[PBE] Ni3AuIn2 [P-3m1]: formation energy per atom = -0.11 eV per atom